Computed values

At the r2SCAN+D4 level, Ca₃S₂Te (P3̄m1, No. 164) ((0001) biaxial strain, ε = -0.75%) shows an E_strained − E_unstrained of 1.016 meV per atom and an avg. in-plane stress (+ = tension) of -0.785 GPa.
At the LDA level, Zn₆S₃Se₂Te (P3m1, No. 156) ((0001) biaxial strain, ε = -0.75%) shows an E_strained − E_unstrained of 1.098 meV per atom and an avg. in-plane stress (+ = tension) of -1.123 GPa.